HSE06 ΔSCF on r2SCAN geometries predicts that an O atom (neighbours Zn at 1.95 Å (which has 4 O), In at 2.01 Å (4 O), In at 2.09 Å (5 O)) in a-InGaZnO4 cooled at a rate of 3 × 10¹² K/s (melt-quench model no. 2, without defects) (remark: not checked against measurements; a learned potential made the glass) has a ΔBE(O 1s) relative to the O mean in the defect-free film of -0.22 eV.